First-principles data

Crystal	Symmetry	System	Functional	Result
RuPtNiAl3	P4mm, no. 99	-	LDA	computed band gap 0.00 eV
ZrSi2O6	C222, no. 21	under 4 GPa pressure	rigid-ion Morse (force field)	average volume per atom 17.1 Å³/atom
layered perovskite Sr2TiO4	-	(100)-plane biaxial strain: -1.5%	LDA	computed direct band gap 2.106 eV
Zn2SSe	P3m1, no. 156	P3m1 chemical order, 25% hetero-pairs	PET-OMat-S (machine-learned potential)	ΔH_f -0.75 eV per atom